First-principles data

FeSi-type AlPd by r2SCAN meta-GGA → average interband ε2 from 800 to 2500 nm 32.7, mean absorption cross section per unit volume of a small sphere in water at wavelengths from 700 to 1350 nm 5.0 μm² per μm³, mean absorption cross section per unit volume of a small sphere in water at wavelengths from 400 to 700 nm 16.2 μm² per μm³
PdRhCaGe2 (I-4m2, #119) by r2SCAN meta-GGA → average interband ε2 from 800 to 2500 nm 31.7, mean absorption cross section per unit volume of a small sphere in water at wavelengths from 700 to 1350 nm 6.5 μm² per μm³, mean absorption cross section per unit volume of a small sphere in water at wavelengths from 400 to 700 nm 23.0 μm² per μm³
MgAg6Sn (P-6m2) by r2SCAN meta-GGA → average interband ε2 from 800 to 2500 nm 42.2, mean absorption cross section per unit volume of a small sphere in water at wavelengths from 700 to 1350 nm 2.3 μm² per μm³, mean absorption cross section per unit volume of a small sphere in water at wavelengths from 400 to 700 nm 20.9 μm² per μm³
Ni2CaAs2 (I4/mmm, #139) by r2SCAN meta-GGA → average interband ε2 from 800 to 2500 nm 17.6, mean absorption cross section per unit volume of a small sphere in water at wavelengths from 700 to 1350 nm 8.3 μm² per μm³, mean absorption cross section per unit volume of a small sphere in water at wavelengths from 400 to 700 nm 23.5 μm² per μm³
Ru2BaSb2 (I4/mmm, #139) by r2SCAN meta-GGA → average interband ε2 from 800 to 2500 nm 17.5, mean absorption cross section per unit volume of a small sphere in water at wavelengths from 700 to 1350 nm 6.7 μm² per μm³, mean absorption cross section per unit volume of a small sphere in water at wavelengths from 400 to 700 nm 19.0 μm² per μm³
Pt11Pd8Mg5 (P4/mmm, #123) by r2SCAN meta-GGA → average interband ε2 from 800 to 2500 nm 65.2, mean absorption cross section per unit volume of a small sphere in water at wavelengths from 700 to 1350 nm 3.2 μm² per μm³, mean absorption cross section per unit volume of a small sphere in water at wavelengths from 400 to 700 nm 15.4 μm² per μm³
Be2PtRu (Fm-3m, #225) by r2SCAN meta-GGA → average interband ε2 from 800 to 2500 nm 19.7, mean absorption cross section per unit volume of a small sphere in water at wavelengths from 700 to 1350 nm 2.8 μm² per μm³, mean absorption cross section per unit volume of a small sphere in water at wavelengths from 400 to 700 nm 25.7 μm² per μm³
Al2InAu2 (I4/mmm, #139) by r2SCAN meta-GGA → average interband ε2 from 800 to 2500 nm 35.3, mean absorption cross section per unit volume of a small sphere in water at wavelengths from 700 to 1350 nm 2.5 μm² per μm³, mean absorption cross section per unit volume of a small sphere in water at wavelengths from 400 to 700 nm 11.2 μm² per μm³
Ru2BaGe2 (Fddd, #70) by r2SCAN meta-GGA → average interband ε2 from 800 to 2500 nm 23.6, mean absorption cross section per unit volume of a small sphere in water at wavelengths from 700 to 1350 nm 6.4 μm² per μm³, mean absorption cross section per unit volume of a small sphere in water at wavelengths from 400 to 700 nm 17.5 μm² per μm³
V5Te4 (C2/m, #12), wavelength: 633, thickness: 10 by r2SCAN meta-GGA → average interband ε2 from 800 to 2500 nm 8.7
full-Heusler TiRu2Ge, wavelength: 633, thickness: 10 by DFT (PBE) → average interband ε2 from 800 to 2500 nm 9.7
GaAu (P213, #198) by r2SCAN meta-GGA → average interband ε2 from 800 to 2500 nm 36.6, mean absorption cross section per unit volume of a small sphere in water at wavelengths from 700 to 1350 nm 2.1 μm² per μm³, mean absorption cross section per unit volume of a small sphere in water at wavelengths from 400 to 700 nm 5.9 μm² per μm³
Al2Cd3Ag12Mg3 (R3, #146) by r2SCAN meta-GGA → average interband ε2 from 800 to 2500 nm 63.7, mean absorption cross section per unit volume of a small sphere in water at wavelengths from 700 to 1350 nm 2.8 μm² per μm³, mean absorption cross section per unit volume of a small sphere in water at wavelengths from 400 to 700 nm 12.3 μm² per μm³
PbRhLi2 (F-43m, #216) by r2SCAN meta-GGA → average interband ε2 from 800 to 2500 nm 21.4, mean absorption cross section per unit volume of a small sphere in water at wavelengths from 700 to 1350 nm 5.6 μm² per μm³, mean absorption cross section per unit volume of a small sphere in water at wavelengths from 400 to 700 nm 35.0 μm² per μm³
Pt2CaBa3 (R3m, #160) by r2SCAN meta-GGA → average interband ε2 from 800 to 2500 nm 21.2, mean absorption cross section per unit volume of a small sphere in water at wavelengths from 700 to 1350 nm 10.8 μm² per μm³, mean absorption cross section per unit volume of a small sphere in water at wavelengths from 400 to 700 nm 32.2 μm² per μm³
Pd4Na7As (P4/mmm, #123) by r2SCAN meta-GGA → average interband ε2 from 800 to 2500 nm 15.1, mean absorption cross section per unit volume of a small sphere in water at wavelengths from 700 to 1350 nm 8.1 μm² per μm³, mean absorption cross section per unit volume of a small sphere in water at wavelengths from 400 to 700 nm 55.3 μm² per μm³
Ni12Zn2P7 (R-3) by r2SCAN meta-GGA → average interband ε2 from 800 to 2500 nm 24.8, mean absorption cross section per unit volume of a small sphere in water at wavelengths from 700 to 1350 nm 6.3 μm² per μm³, mean absorption cross section per unit volume of a small sphere in water at wavelengths from 400 to 700 nm 26.2 μm² per μm³
In2Mg (I4/mmm, #139) by r2SCAN meta-GGA → average interband ε2 from 800 to 2500 nm 54.9, mean absorption cross section per unit volume of a small sphere in water at wavelengths from 700 to 1350 nm 1.2 μm² per μm³, mean absorption cross section per unit volume of a small sphere in water at wavelengths from 400 to 700 nm 3.7 μm² per μm³
NiSrNaGe (Cmcm, #63) by r2SCAN meta-GGA → average interband ε2 from 800 to 2500 nm 31.7, mean absorption cross section per unit volume of a small sphere in water at wavelengths from 700 to 1350 nm 8.0 μm² per μm³, mean absorption cross section per unit volume of a small sphere in water at wavelengths from 400 to 700 nm 48.7 μm² per μm³
Ga5Pt3Si (P3m1, #156) by r2SCAN meta-GGA → average interband ε2 from 800 to 2500 nm 36.3, mean absorption cross section per unit volume of a small sphere in water at wavelengths from 700 to 1350 nm 2.0 μm² per μm³, mean absorption cross section per unit volume of a small sphere in water at wavelengths from 400 to 700 nm 28.9 μm² per μm³